Computed values

| compound | system | theory | remark | luminescence band width at room temperature for capture of a hole by the defect with charge 0 [eV] |
|---|---|---|---|---|
| 4H-carborundum | point defect Ar_i | HSE06 | the carriers may be the host's own; a lower state may be missing; a charge may not be stable; this method missed its lab check on levels | 0.57 |